First-principles data

## gas-phase reaction Te(nPr)2 → TeH(nPr) + propene
ωB97M(2)//PBE0-D3(BJ) results
remark: not checked against measurements
ΔH_298K for the reaction: 90.9 kJ mol⁻¹

## amorphous InGaZnO₄ quenched at 270 K/ps, O atom (bonded to 2 In and 1 Ga; 2.68 Å from the defect) at interstitial H (charge -1; as a hydroxyl; nearest metals Ga at 2.5 Å, In at 2.7 Å, Zn at 3.0 Å, In at 3.4 Å and In at 3.5 Å)
r2SCAN results
remark: such values missed their lab check; a learned potential made the glass; it may ionize in a larger cell; metals trap two of the electrons, and in HSE06 such forms are almost never as stable as charge +1
electric quadrupole coupling constant C_Q of the O-17 nucleus: 5.07 MHz
EFG tensor asymmetry: 0.30

## isolated neutral P–Cl diatomic system, zero of energy at infinitely separated atoms, lowest electronic state obtained
scalar-relativistic CCSD(T) results
remark: not checked against measurements
interaction energy ΔE_int at 1 Å: 73.07 eV
interaction energy ΔE_int at 1.1 Å: 45.96 eV
interaction energy ΔE_int at 1.2 Å: 27.60 eV
interaction energy ΔE_int at 1.3 Å: 15.61 eV
interaction energy ΔE_int at 1.4 Å: 7.962 eV
interaction energy ΔE_int at 1.5 Å: 3.162 eV

## baddeleyite-type (P21/c) ZrO₂ with 12.5% Nb substitution and 3.12% charge-compensating vacancies, both as a share of cation sites, zero stress, one Zr₂₇Nb₄O₆₄ special quasirandom structure (SQS)
r²SCAN+rVV10 results
remark: not checked against measurements
polycrystalline bulk modulus in the Hill approximation: 160 GPa
isotropic aggregate shear modulus, (GV + GR)/2: 88 GPa

## ZrO₂ (polar orthorhombic, Pca2_1) co-doped with Y on 6.25% and Ge on 3.12% of cation sites, with charge-compensating vacancies on 1.56% of the O sublattice, all stresses relaxed to zero, one SQS model Zr₂₉Y₂GeO₆₃, homogeneous (not domain-wall) switching with polar and spacer layers swapped
r²SCAN+rVV10 results
transition-state volume per cation: 34.29 Å3
calculated Eg (at the transition state): 4.1 eV

## β-phase Si₃N₄ (101̄0) surface with areal densities of 4.5 NH₂/nm² and 4.5 NH/nm², band of the symmetric N-H stretch of hydrogen-bonded NH2 bonded to Si (6 modes per cell), cell area 1.3 nm²
HSE06-D3(BJ) results
remark: not checked against measurements
per-cell infrared absorption intensity for light polarized normal to the surface: 23 km/mol

## gas-phase reaction SiMe2Cl2 + HF → SiMeFCl2 + CH4
ωB97M-V//PBE0-D3(BJ) results
remark: not checked against measurements; the barrier from the reactants' complex may be much higher
ΔH^‡ at 298 K for one step, referenced to isolated reactants: 151.1 kJ mol⁻¹
ΔG^‡ at 298 K, 1 bar for one step, referenced to isolated reactants: 193 kJ mol⁻¹
ΔG^‡ at 500 K, 1 bar for one step, referenced to isolated reactants: 223 kJ mol⁻¹
ΔG^‡ at 700 K, 1 bar for one step, referenced to isolated reactants: 253 kJ mol⁻¹

## yttrium-doped wurtzite Zn₀.₆₇Mg₀.₃₃O (4.17% of the cation sites) with 2.08% compensating cation vacancies, zero stress, one Zn₂₉Mg₁₆Y₂O₄₈ special quasirandom structure (SQS)
r²SCAN+rVV10 results
average Born effective charge of Zn perpendicular to the c axis: 2.01 e
mean transverse (Born) effective charge Z*T of Zn for displacement and polarization along c: 2.05 e
average Born effective charge of Mg perpendicular to the c axis: 1.88 e
mean transverse (Born) effective charge Z*T of Mg for displacement and polarization along c: 1.98 e
average Born effective charge of Y perpendicular to the c axis: 3.32 e
mean transverse (Born) effective charge Z*T of Y for displacement and polarization along c: 3.66 e

## P42/nmc-phase Hf₀.₅Zr₀.₅O₂ whose cation sites are 3.12% Be and whose O sites are 1.56% vacant, the vacancies compensating the dopant, zero stress, one Zr₁₆Hf₁₅BeO₆₃ special quasirandom structure (SQS)
r2SCAN results
remark: the same calculation in r2SCAN+rVV10 missed its lab check; the tetragonal cell is distorted, and is tetragonal only on average; the cell is held, and may deform if free
average clamped static dielectric constant: 42.8
ε_min^S (static, smallest principal value): 19.7
middle principal static relative permittivity at fixed strain: 45.9
ε_max^S (static, largest principal value): 62.7

## a-SiO₂ slab with 4.1 surface OH per nm², reaction C3H9Si* + H2 → C3H10Si + H* at a full inhibitor layer of (dimethylamino)trimethylsilane (bound by SiMe3(NMe2) + H* → SiC3H9* + C2H7N; 2.8 per nm²), 1.45 nm² supercell
r²SCAN+rVV10 results
remark: one patch of a glass that a learned potential made; the slab has a lower form
length of the new H-O bond in the product: 0.96 Å

## adsorbed NF₃ on the distorted bare c-TaN(100) surface, coverage 0.65 per nm², reacted: split into N (on Ta) and 3 × F (on Ta), 3 F-N bonds opened
vdW-DF2 results
remark: the slab relaxes otherwise than in r2SCAN+rVV10; the thin slab distorts; the surface is metastable, as it has a lower form
shortest N-Ta bond length between adsorbate and surface: 1.90 Å

## CuHfSi in Pnma, crystal structure from r2SCAN, cell edges b, a, c in order of increasing length
r2SCAN results
⟨vF⟩: 4.20 ×10⁵ m/s